First-principles data

orthorhombic PbCsBr3 by SOGGA11-X → calculated band gap Eg 5.28 eV
In5N3P2 in R3m, No. 160 by PBEsol → E_form 0.06 eV atom⁻¹
C6H3I2NTe3 in P-1, No. 2 by rVV10 → volume per atom 19.6 Å^3/atom
HgB2C8N8 in P-3m1, No. 164 by r2SCAN+D3(BJ) → polycrystalline shear modulus in the Voigt-Reuss-Hill approximation 5.81 GPa, Young's modulus E in the Hill approximation 15.68 GPa, single-crystal elastic constant C11 28.37 GPa, single-crystal elastic constant C12 16.54 GPa, single-crystal elastic constant C13 9.08 GPa